Task: estimate the PBEsol result for grain-boundary diffusion of In along the Σ11 (113)[1-10] symmetric tilt boundary of fcc Cu (remark: the same calculation in r2SCAN missed its lab check).
Answer: migration energy of the substitutional indium–copper vacancy complex along [1-10] 0.89 eV and migration energy of the substitutional indium–copper vacancy complex along [33-2] 1.26 eV